DFT results

[r²SCAN] spinel CdCr₂S₄: magnetization M = 0.86 Bohr magnetons per atom [experiment: saturation moment per atom = 0.86 μB (spinel)]
[GGA-PBE] HfWV₂O₈ (No. 65), alternating spin-up and spin-down (001) planes: magnetization M = 0.00 Bohr magnetons per atom
[PBE+U] CdMnTe₂ (No. 8), ε_[100] = +1.5%, uniaxial: magnetization M = 0.00 Bohr magnetons per atom
[GGA-PBE] VNbO₄ (No. 119): magnetization M = 0.31 Bohr magnetons per atom
[r²SCAN] Rb2K2Cr2O5 (P21/c): magnetization M = 0.55 Bohr magnetons per atom
[GGA-PBEsol] Ti₂V₂Mn₂FeCo (No. 99): magnetization M = 0.08 Bohr magnetons per atom
[DFT-LDA] Co₃Rh (No. 187): magnetization M = 1.29 Bohr magnetons per atom
[GGA-PBEsol] Mn (Im-3m): magnetization M = 0.64 Bohr magnetons per atom